Simulation summary

HSE06 run on intermetallic CaCu4Zn4 (I4/m) finished: theoretical E_gap = 0.00 eV